Simulation summary

Crystal	System	Functional	Remark	Result
amorphous SiO2 with 1.4 free OH per nm²	etch step (*O)3SiF + HCl(g) → (*O)2SiClF + *OH (HCl breaking the Si-O back bond), at the Si that starts bonded to F at 1.58, O at 1.63, O at 1.63 and O at 1.65 Å, whose 1.65 Å bond breaks, 1.45 nm² cell	HSE06-D3(BJ)//r2SCAN+rVV10 with a ωB97M-V cluster correction	r2SCAN+rVV10 missed its lab check on barriers; one patch of a glass that a learned potential made; one site of one small amorphous model; other bonds change too; the surface is metastable, as it has a lower form	E(TS) − E(adsorbed reactants) 1.43 eV; energy of the transition state with respect to the infinitely separated reactants 1.04 eV; Ea (reverse) 2.28 eV; overall activation energy (maximum energy increase from any state to any subsequent state) 1.43 eV
Si0.5Ge0.5(100)(2×1) with one Cl per dimer atom	etch step (*Si)SiCl3 + H(g) → *Si• + SiHCl3(g) (H• breaking the last Si-Si back bond; once the site has reacted with 2 Cl2), 1.22 nm^2 surface supercell	RPBE//r2SCAN+rVV10	r2SCAN+rVV10 missed its lab check on barriers; includes the strain of a crowded layer; one random arrangement of the alloy; semilocal DFT tends to lower or remove radicals' barriers; the saddle covers only part of the step	forward activation barrier starting from the adsorbed reactant 0.45 eV; ETS − E_separated reactants 0.52 eV; overall barrier including desorption (largest rise from any state to a later one) 0.52 eV
Si(100)-(2×1), with one Cl on each dimer atom	etch step (*Si)2GeCl2 + Cl2(g) → (*Si)GeCl3 + *SiCl (Cl2 breaking the Ge-Si back bond; once the site has reacted with 1 Cl2; Ge in place of the reacting Si atom), 1.18 nm² cell	rev-vdW-DF2//r2SCAN+rVV10	r2SCAN+rVV10 missed its lab check on barriers; a lower path may exist; includes the strain of a crowded layer	forward activation barrier starting from the adsorbed reactant 0.49 eV; ETS − E_separated reactants 0.32 eV; Eb,rev 2.44 eV; overall energy barrier (largest energy rise from any state to any later state) 0.49 eV
amorphous HfO2 with 6.7×10¹⁴ F atoms/cm²	ligand transfer F* + Al(C2H5)3 → C2H5* + AlF(C2H5)2, which hands C2H5 to a top Hf atom (originally bonded to 5 F and 1 O), 1.19 nm^2 surface supercell	RPBE//r2SCAN+rVV10	r2SCAN+rVV10 missed its lab check on barriers; a higher saddle may lie on the way; a lower path may exist; one patch of a glass that a learned potential made; the barrier may be largely the molecule's release from another site; the surface is metastable, as it has a lower form	forward activation barrier starting from the adsorbed reactant 0.93 eV; ETS − E_separated reactants 1.05 eV; reverse activation barrier relative to the adsorbed products 1.29 eV; overall barrier including desorption (largest rise from any state to a later one) 1.05 eV
a-Si3N4 slab terminated by NH2 (4.3 nm⁻²) and NH (4.3 nm⁻²)	reaction MoO2Br2 → MoO2Br2* (in which the surface's Si-N bond parts), simulation cell cross-section 1.16 nm²	optB88-vdW//r2SCAN+rVV10	r2SCAN+rVV10 missed its lab check on barriers; its edge-sharing tetrahedra may be unusually reactive; one patch of a glass that a learned potential made; the slab has a lower form	ETS − EIS, with the adsorbed state as initial state (IS) 1.24 eV; energy of the transition state with respect to the separated reactants -0.28 eV
organosilicate glass (SiCOH) with two methyl groups to three Si (modelled as Si27C18O45H54)	reaction Si-O + CH3OH → Si-OCH3 + H-O of one molecule with one Si-O bond, at the bond with the lowest transition state found	PBE0-D3(BJ) on r2SCAN+rVV10 geometries	barely checked against measurements; the glass is a bond-switching model; probably about 0.2 eV too low, to judge by coupled cluster on molecules	energy barrier relative to the most stable pre-reaction complex at the bond 1.30 eV